Formula & Space group & System & Functional & Result \\
\hline
Ti4PtLi & P4/mmm, no. 123 & -0.8% (110) biaxial strain & r2SCAN meta-GGA & D(E) averaged from about 0.2 eV below to about 0.2 eV above EF 0.534 states/eV per atom; ΔE vs. the undeformed cell 0.880 meV atom⁻¹; average in-plane stress (tensile positive) -1.127 GPa \\
NbNi2 & Cmcm, no. 63 & +1.6% (001) biaxial strain & DFT-LDA & D(E) averaged from about 0.2 eV below to about 0.2 eV above EF 0.862 states/eV per atom \\
Y2IrIn & P4/mmm, no. 123 & - & AM05 & D(E) averaged from about 0.2 eV below to about 0.2 eV above EF 0.608 states/eV per atom \\
AgYPd2 & P4/mmm & - & r2SCAN+rVV10 & D(E) averaged from about 0.2 eV below to about 0.2 eV above EF 0.319 states/eV per atom; mean Fermi velocity ⟨vF⟩ 5.626 10⁵ m/s \\
Hf3Sb & Pm-3n & on the lattice of Ti3Sb & AM05 & D(E) averaged from about 0.2 eV below to about 0.2 eV above EF 1.004 states/eV per atom \\
SrPbCu2As2 & P-3m1, no. 164 & - & MS2 & D(E) averaged from about 0.2 eV below to about 0.2 eV above EF 0.226 states/eV per atom \\
ruthenium monoaluminide & P2/m, no. 10 & lattice parameters set to AgAl values & DFT (PBEsol) & D(E) averaged from about 0.2 eV below to about 0.2 eV above EF 0.961 states/eV per atom; intraband plasma frequency ωp (isotropic average) 3.457 eV; ρ × λ (directional average) 12.91 10⁻¹⁶ Ω m² \\
MgSc3O & Pm-3m & +1.5% shear strain between [110] and [001] & HSE06 hybrid DFT & D(E) averaged from about 0.2 eV below to about 0.2 eV above EF 0.427 states/eV per atom; ΔE vs. the undeformed cell 1.062 meV atom⁻¹; stress in shear 1.262 GPa \\
V2Co & Fmmm, no. 69 & - & PBEsol+SOC & D(E) averaged from about 0.2 eV below to about 0.2 eV above EF 1.375 states/eV per atom \\
PtCoGeSi & Pmn21, no. 31 & - & HSEsol+SOC & D(E) averaged from about 0.2 eV below to about 0.2 eV above EF 0.112 states/eV per atom \\
SrPtGe2Si & I4mm & - & r2SCAN meta-GGA & D(E) averaged from about 0.2 eV below to about 0.2 eV above EF 0.324 states/eV per atom; intraband plasma frequency ωp (isotropic average) 5.088 eV; ωp (basal plane) 5.343 eV; c-axis Drude plasma frequency 4.535 eV; ρ × λ (directional average) 15.95 10⁻¹⁶ Ω m²; ρλ perpendicular to the c-axis 15.04 10⁻¹⁶ Ω m² \\
SrZn5 & P6/mmm, no. 191 & - & DFT (PBEsol) & D(E) averaged from about 0.2 eV below to about 0.2 eV above EF 0.374 states/eV per atom \\
Sb2Al3P5 & I-4m2 & at 3 GPa & DFT (PBEsol) & D(E) averaged from about 0.2 eV below to about 0.2 eV above EF 0.154 states/eV per atom \\
CuVN2 & R-3m, no. 166 & - & DFT (PBEsol) & D(E) averaged from about 0.2 eV below to about 0.2 eV above EF 0.446 states/eV per atom; mean Fermi velocity ⟨vF⟩ 2.325 10⁵ m/s; intraband plasma frequency ωp (isotropic average) 2.640 eV; ωp (basal plane) 2.519 eV; c-axis Drude plasma frequency 2.868 eV; ρ × λ (directional average) 18.91 10⁻¹⁶ Ω m² \\
Ca2Rh3 & Immm, no. 71 & - & HSE06 hybrid DFT & D(E) averaged from about 0.2 eV below to about 0.2 eV above EF 0.378 states/eV per atom; spin polarization P close to the Fermi level -12.37 %; largest local spin magnetic moment μ_spin 0.612 μB \\
BaPt4Ga & F-43m, no. 216 & - & optB86b-vdW & D(E) averaged from about 0.2 eV below to about 0.2 eV above EF 0.296 states/eV per atom \\